Calculated properties

- free-standing (100) slab of polar orthorhombic (Pca21) ZrO₂ with 2 cation layers, polar axis [001], F-substituted surfaces, 2 O per 26 Å² on each face exchanged for 2 F apiece: r2SCAN on r2SCAN+rVV10 geometries (remark: not checked against measurements; rough, as the bare film leaves this phase) reaction energy relative to the bare film per O replaced by 2 F, consuming HF and releasing H₂O (negative if favorable) -2.061 eV
- free-standing (011) slab of polar orthorhombic (Pca21) Hf₀.₅Zr₀.₅O₂ with 8 cation layers, spontaneous polarization along c, Hf and Zr on alternating atomic planes, substitutional NH on O sites at 3 per 37 Å² of each surface: one-shot HSE06 on r2SCAN+rVV10 orbitals and geometries (remark: not checked against measurements; includes the effect of the field from its faces' net charge; it may have no barrier to the lower form; rough, as the bare film leaves this phase; only metastable) substitution energy relative to the clean slab, per O replaced by NH, with NH₃ as reactant and H₂O as by-product (negative if exothermic) 1.257 eV
- free-standing (011) slab of polar orthorhombic (Pca21) HfO₂ with 8 cation layers, bulk polarization along c, 1×2 supercell, OH⁻ on the positive termination and H⁺ on the negative one, each at a coverage of 1 per 74 Å² cell: r2SCAN on r2SCAN+rVV10 geometries (remark: not checked against measurements; includes the effect of the field from its faces' net charge; rough, as the bare film leaves this phase) reaction energy relative to the bare film per pair of charges added to the surfaces, with uptake of H₂O (negative if favorable) 0.343 eV